Computed values

With r2SCAN meta-GGA, we obtain for tetragonal Ba2Ga5Al3 (space group #115) a (ρλ)_max (worst transport axis) of 66.4 ×10⁻¹⁶ Ω m². With r²SCAN+rVV10, we obtain for NbVCTe2 (space group P3m1) a (ρλ)_max (worst transport axis) of 219 ×10⁻¹⁶ Ω m². Calculations on monoclinic La4Al2S (space group #12) with r2SCAN meta-GGA yield a (ρλ)_max (worst transport axis) of 38.3 ×10⁻¹⁶ Ω m² and a transport spin polarization Pt of -13 %. Calculations on orthorhombic Pd2ZrSi (space group #63) with r2SCAN meta-GGA yield a (ρλ)_max (worst transport axis) of 18.4 ×10⁻¹⁶ Ω m². With r²SCAN+rVV10, we obtain for Y3AsTe2 (space group C2/m) a (ρλ)_max (worst transport axis) of 32.4 ×10⁻¹⁶ Ω m². Calculations on rhombohedral Ag3NiCl6 (space group #148) with r²SCAN+U yield a (ρλ)_max (worst transport axis) of 182 ×10⁻¹⁶ Ω m² and a transport spin polarization Pt of 99 %. Calculations on tetragonal Pt8Te (space group #139) with r2SCAN meta-GGA yield a (ρλ)_max (worst transport axis) of 10.5 ×10⁻¹⁶ Ω m². Calculations on Mn2RhCu (space group Pmm2) with r2SCAN meta-GGA yield a (ρλ)_max (worst transport axis) of 35.7 ×10⁻¹⁶ Ω m² and a transport spin polarization Pt of 32 %. With r2SCAN meta-GGA, we obtain for rhombohedral La2YFe9 (space group #166) a (ρλ)_max (worst transport axis) of 19.9 ×10⁻¹⁶ Ω m² and a transport spin polarization Pt of 29 %. Calculations on orthorhombic Ca3Mg2Al (space group #65) with r2SCAN meta-GGA yield a (ρλ)_max (worst transport axis) of 19.7 ×10⁻¹⁶ Ω m². With r2SCAN meta-GGA, we obtain for monoclinic Fe5Co2 (space group #12) a (ρλ)_max (worst transport axis) of 11.2 ×10⁻¹⁶ Ω m² and a transport spin polarization Pt of 70 %. With r2SCAN meta-GGA, we obtain for monoclinic La2NiPt6Ge (space group #12) a (ρλ)_max (worst transport axis) of 30.0 ×10⁻¹⁶ Ω m².